{"formula": "a-InZnO (In:Zn = 2:1)", "case": "O atom (bonded to 3 In and 1 Zn; 2.85 Å from the defect) at an O vacancy holding one H (charge +1; as H on metal; the missing O was bonded to 3 In; nearest metals In at 1.8 Å, In at 2.1 Å, In at 3.5 Å, In at 3.6 Å and In at 3.6 Å)", "xc": "LAK on r2SCAN geometries", "remark": "such values missed their lab check; a learned potential made the glass; includes a lasting rearrangement of the glass", "quadrupole coupling C_Q of ¹⁷O [MHz]": -2.63}
{"formula": "melt-quenched amorphous InGaZnO4 (quench rate 270 K/ps)", "case": "O atom (bonded to 3 In and 1 Ga at 1.90 to 2.46 Å), quenched sample no. 6, free of defects", "xc": "DFT-r2SCAN", "remark": "such values missed their lab check; a learned potential made the glass", "quadrupole coupling C_Q of ¹⁷O [MHz]": 2.21, "field-gradient asymmetry η": 0.23}
{"formula": "amorphous oxide with a metal composition of In:Ga:Zn = 2:2:1", "case": "O atom (bonded to 2 In, 1 Ga and 1 Zn; 3.82 Å from the defect) at interstitial H (charge -1; as a hydroxyl; nearest metals In at 2.5 Å, In at 2.7 Å, Ga at 2.8 Å, In at 2.8 Å and In at 2.9 Å)", "xc": "DFT-r2SCAN", "remark": "such values missed their lab check; a learned potential made the glass; metals trap two of the electrons, and in HSE06 such forms are almost never as stable as charge +1", "quadrupole coupling C_Q of ¹⁷O [MHz]": -3.31, "field-gradient asymmetry η": 0.88}
{"formula": "amorphous In-Ga-Zn oxide (In:Ga:Zn = 5:1:6)", "case": "O atom (bonded to 4 In and 1 Zn; 2.97 Å from the defect) at an O vacancy holding one H (charge +1; as H on metal; the missing O was bonded to 4 In; nearest metals In at 1.9 Å, In at 2.3 Å, In at 2.3 Å, In at 2.4 Å and In at 3.8 Å)", "xc": "DFT-r2SCAN", "remark": "such values missed their lab check; a learned potential made the glass", "quadrupole coupling C_Q of ¹⁷O [MHz]": 1.16, "field-gradient asymmetry η": 0.43}
{"formula": "amorphous In-Ga-Zn oxide (In:Ga:Zn = 1:3:2)", "case": "O atom (bonded to 2 Ga and 1 Zn at 1.84 to 1.93 Å), defect-free, quenched sample 7", "xc": "LAK on r2SCAN geometries", "remark": "such values missed their lab check; a learned potential made the glass", "quadrupole coupling C_Q of ¹⁷O [MHz]": 5.06}
{"formula": "amorphous In-Ga-Zn oxide (In:Ga:Zn = 4:2:3)", "case": "O atom (bonded to 2 In and 1 Ga; 3.60 Å from the defect) at an O vacancy holding one H (charge -1; as H on metal; the missing O was bonded to 1 In, 1 Ga and 2 Zn; nearest metals Zn at 1.6 Å, In at 2.0 Å, In at 2.2 Å, Zn at 2.3 Å and Ga at 3.0 Å)", "xc": "LAK on r2SCAN geometries", "remark": "such values missed their lab check; a learned potential made the glass; it may ionize in a larger cell; metals trap two of the electrons, and in HSE06 such forms are almost never as stable as charge +1; the sign means little, as η is near 1", "quadrupole coupling C_Q of ¹⁷O [MHz]": -4.90}
{"formula": "non-crystalline Ga2O3", "case": "O atom (bonded to 3 Ga; 3.00 Å from the defect) at interstitial H (charge +1; as a hydroxyl; nearest metals Ga at 2.3 Å, Ga at 2.4 Å, Ga at 2.4 Å, Ga at 2.8 Å and Ga at 3.0 Å)", "xc": "DFT-r2SCAN", "remark": "such values missed their lab check; a learned potential made the glass", "quadrupole coupling C_Q of ¹⁷O [MHz]": 5.31, "field-gradient asymmetry η": 0.85}
{"formula": "amorphous oxide with a metal composition of In:Ga:Zn = 1:3:6", "case": "O atom (bonded to 2 Ga and 1 Zn; 2.92 Å from the defect) at an O vacancy (charge +2; the missing O was bonded to 1 Ga and 2 Zn; nearest metals Ga at 1.8 Å, Zn at 2.6 Å, Zn at 3.0 Å, Zn at 3.3 Å and Zn at 3.5 Å)", "xc": "LAK on r2SCAN geometries", "remark": "such values missed their lab check; a learned potential made the glass; includes a lasting rearrangement of the glass", "quadrupole coupling C_Q of ¹⁷O [MHz]": 4.06}